DFT results

| Crystal | Symmetry | Functional | Result |
|---|---|---|---|
| YFe2Si3 | Cmcm | DFT (r2SCAN) | yttrium 4d density of states at the Fermi energy per eV per yttrium atom 0.63; iron 3d density of states at the Fermi energy per eV per iron atom 0.77; silicon 3p density of states at the Fermi energy per eV per silicon atom 0.15 |
| YRhPdSn | F4̄3m | DFT (r2SCAN) | B0 132 GPa |